ωB97X-D3(BJ) predicts that gaseous Ti(NMe2)3(OSiH3)⁻ (doublet, anion of: tris(dimethylamido)(siloxo)titanium) has a Hirshfeld charge of the titanium atom of 0.45 e, a least positive Hirshfeld partial charge on a dimethylamido (NMe2) ligand of -0.34 e, a highest charge on one dimethylamino ligand from Hirshfeld population analysis of -0.32 e, a Hirshfeld charge on the siloxide ligand of -0.45 e, an unpaired spin population on titanium from Hirshfeld analysis of 0.88 and a net Hirshfeld spin per N(CH3)2 fragment of 0.03.